{"formula": "Zr4C3Si", "sg": "P63/mmc", "case": "neutral Si vacancy defect, 64-site supercell, all Δμ = 0 relative to the elemental phases", "xc": "r²SCAN", "remark": "doubtful", "formation energy [eV]": 1.87}
{"formula": "ordered ZnS0.75Te0.25", "sg": "Amm2", "case": "neutral S vacancy defect (site 1 of 2), 32-site supercell, all Δμ = 0 relative to the elemental phases", "xc": "PBEsol", "formation energy [eV]": 3.03}
{"formula": "Y2ZrO5", "sg": "C2/c", "case": "neutral Y self-interstitial, 32-site supercell, all Δμ = 0 relative to the elemental phases", "xc": "HSE06", "remark": "doubtful: it includes the strain energy of another functional's geometry", "formation energy [eV]": 4.12}
{"formula": "YSc2Zn", "sg": "P4mm", "case": "neutral H interstitial, 32-site supercell, all Δμ = 0 relative to the elemental phases", "xc": "r²SCAN", "formation energy [eV]": -1.20}
{"formula": "TiTaPt2Al4", "sg": "Pmm2", "case": "neutral Al vacancy defect (site 2 of 4), 32-site supercell, all Δμ = 0 relative to the elemental phases", "xc": "HSE06", "remark": "doubtful: it includes the strain energy of another functional's geometry", "formation energy [eV]": 2.37}
{"formula": "Mg2RhIn3", "sg": "Pmma", "case": "neutral H interstitial, 24-atom cell, from the pure elements", "xc": "r²SCAN+D3(BJ)-ATM", "remark": "doubtful: it includes the strain energy of another functional's geometry", "formation energy [eV]": 1.10}
{"formula": "ZrFe3Ge2", "sg": "P63/mmc", "case": "neutral Fe self-interstitial, 36-site supercell, all Δμ = 0 relative to the elemental phases", "xc": "MACE-MPA-0 (machine-learned potential)", "formation energy [eV]": 0.49}
{"formula": "Y6RhIn2", "sg": "P-62m", "case": "neutral Xe interstitial, 27-atom cell, from the pure elements", "xc": "LDA", "remark": "doubtful: it includes the strain energy of another functional's geometry", "formation energy [eV]": 2.63}
{"formula": "CuSn2SeS3", "sg": "R-3m", "case": "neutral antisite Sn on the S sublattice, 28-site supercell, all Δμ = 0 relative to the elemental phases", "xc": "r²SCAN+D3(BJ)-ATM", "formation energy [eV]": 1.59}
{"formula": "MgZn2S3", "sg": "P31m", "case": "neutral S vacancy defect (next to 1 Mg and 3 Zn), 36-site supercell, all Δμ = 0 relative to the elemental phases", "xc": "r²SCAN", "formation energy [eV]": 4.27}
{"formula": "Sn3Ge4Se2Te5", "sg": "Cm", "case": "neutral antisite Sn on the Se sublattice (next to 3 Ge and 3 Sn), 42-site supercell, all Δμ = 0 relative to the elemental phases", "xc": "LDA", "remark": "doubtful: it includes the strain energy of another functional's geometry", "formation energy [eV]": 1.38}
{"formula": "Ta5NbC6", "sg": "P-3m1", "case": "neutral Nb vacancy, 48-atom cell, from the pure elements", "xc": "HSE06", "remark": "doubtful: it includes the strain energy of another functional's geometry", "formation energy [eV]": 4.86}
{"formula": "RbMgIrCl6", "sg": "P312", "case": "neutral Kr interstitial, 27-atom cell, from the pure elements", "xc": "LDA", "remark": "doubtful: it includes the strain energy of another functional's geometry", "formation energy [eV]": 0.15}
{"formula": "Sb6STe8", "case": "neutral Te vacancy (site 2 of 3) in a sheet, 30-atom cell, from the pure elements", "xc": "LDA", "remark": "doubtful: it includes the strain energy of another functional's geometry", "formation energy [eV]": 2.35}
{"formula": "FeCo2PtNi4", "sg": "P4mm", "case": "neutral antisite Fe on the Co sublattice, 32-site supercell, all Δμ = 0 relative to the elemental phases", "xc": "PBEsol", "formation energy [eV]": -0.07}
{"formula": "Rh2CoAl4", "sg": "P4/mmm", "case": "neutral Al-on-Co antisite, 28-atom cell, from the pure elements", "xc": "HSE06", "remark": "doubtful: it includes the strain energy of another functional's geometry", "formation energy [eV]": 0.24}